Computed values

Calculations on the D03 Ta3W (1 1 0) surface (Fm-3m) (6.9 Å film) with optB88-vdW yield a work function of 5.0 eV.

Calculations on the (101) surface of Ti3MoCo2 (P4/mmm) (8.6 Å film) with DFT-PBEsol yield a work function of 4.2 eV.